[rev-vdW-DF2//r2SCAN+rVV10] pristine Ru(0001), reaction [C5H14NSi]* + Ru(dmpd)2 → dmpd* + [C5H14NSi]Ru(dmpd)* (Ru(dmpd)2 = bis(2,4-dimethylpentadienyl)ruthenium) at a full inhibitor layer of (dimethylamino)trimethylsilane (bound by SiMe3(NMe2) → SiC5H14N* + ½ H2; 1.9 per nm²), 1.57 nm² cell (remark: not checked against measurements; from a constrained structure, not a true saddle): Ea from the adsorbed state = 4.05 eV
[rev-vdW-DF2//r2SCAN+rVV10] amorphous HfO2 surface with an OH density of 6.7 nm⁻², reaction O-[C4H12NSi]* + Hf(OiPr)4 → O-Hf(OiPr)3* + [C4H12NSi]OiPr (Hf(OiPr)4 = tetraisopropoxohafnium) at a full inhibitor layer of bis(dimethylamino)dimethylsilane (bound by SiMe2(NMe2)2 + H* → SiC4H12N* + C2H7N; 1.7 per nm²), 1.19 nm² cell (remark: not checked against measurements; crowded by its periodic images; one patch of a glass that a learned potential made): Ea from the adsorbed state = 2.13 eV
[rev-vdW-DF2//r2SCAN+rVV10] Cl-capped silicon (100)-(2×1) surface, one Cl on each atom of the dimers, reaction Cl* + Hf(NEtMe)4 → NEtMe* + HfCl(NEtMe)3 (Hf(NEtMe)4 = tetrakis(ethylmethylamido)hafnium), 1.18 nm² cell (remark: r2SCAN+rVV10 missed its lab check on barriers; a lower path may exist; an electron probably moves on adsorption; crowded by its periodic images): Ea from the adsorbed state = 1.34 eV
[optB88-vdW//r2SCAN+rVV10] β-Si3N4(0001) with Cl and NH coverages of 6.0 and 6.0 nm⁻², reaction Cl* + MoF6 → F* + MoF5Cl, 1.50 nm² cell (remark: r2SCAN+rVV10 missed its lab check on barriers): Ea from the adsorbed state = 1.73 eV, transition-state energy relative to the separated reactants = 1.43 eV